compound	space group	system	functional	remark	average electron effective mass [m₀]
Pb2ZrTiO6 (lead zirconate titanate 50/50)	P4mm, No. 99	(100) biaxial strain, ε = -1%	PBEsol	doubtful	0.51
Zr2Co2PSb	R3m, No. 160	-	PBEsol	-	2.11
ScSb3Se3Te3	Cm, No. 8	-	PBE	doubtful	0.43
PbZrO2Se	P4/mmm, No. 123	-	PBEsol	-	0.13
LiCl	Fm-3m	at 3 GPa	r2SCAN+D3(BJ)	-	0.42
zircon-type LuVO4	I41/amd	+4.5% uniaxial strain along [001]	r²SCAN	-	1.20
α-CsSO2F	Pnma	-	PBEsol	doubtful: the k-points may have missed a band edge, or a crossing of bands	4.40
MoSe2 (molybdenum(IV) selenide)	-	2D form, in-plane uniaxial ε = +1.2%, ⊥ shortest lattice translation	LDA	-	0.53
vacancy-ordered double perovskite rubidium hexabromostannate(IV)	-	(001) biaxial strain, ε = -0.75%	GLLB-SC	-	0.40
LaLuO3 (lanthanum lutetium oxide)	P3m1, No. 156	-	PBE	doubtful	1.21
Zn2As2O7 (zinc pyroarsenate)	C2/m, No. 12	(010) plane strained biaxially by +2%, remaining dimensions unchanged	r²SCAN	-	0.30
BaTeF6	Fdd2, No. 43	uniaxial strain ε = -2% along [010]	PBEsol	-	3.13
Pb3Sn2Se2Te3	I4mm	-1.5% uniaxial strain along [110]	PBEsol	doubtful: the gap is so narrow that the bands may be inverted	0.16
PbTi2SnO6	P4/mmm, No. 123	-	PBEsol	doubtful	0.65
InGaAsP	Cm, No. 8	(010) biaxial strain, ε = -1%	SCAN	-	0.06
spinel cadmium indium oxide	-	(001) plane strained biaxially by +2.4%, remaining dimensions unchanged	AM05	-	0.12
SiS2	C2	-	PBEsol	-	0.59
K2CuAs	Cmcm, No. 63	-	PBE	-	0.28
InAlN2	P3m1	-	PBE	-	0.13
Ba2Sb2O5	P21/c, No. 14	(001) biaxial strain, ε = -1%	PBE	-	0.58
Ag2WO4 (disilver tungstate)	Fd-3m, No. 227	-	PBEsol	-	0.58
ordered Mg0.8Zn0.2Se	C2/m, No. 12	-	PBE	-	0.29
GaTe (gallium monotelluride)	-	2D form	PBEsol	-	0.27
BiAlO3	R3m, No. 160	(0001) biaxial strain, ε = -2%	PBE	-	0.31